First-principles data

DFT-PBEsol gives NiAg2Zn3 (space group P4/mmm) (remark: without LO-TO splitting) an ω_max(Γ) of 224 cm-1. PET-OMAD-S (machine-learned potential) predicts that NaLiK2S2 (space group C2) (remark: without LO-TO splitting) has an ω_max(Γ) of 551 cm-1.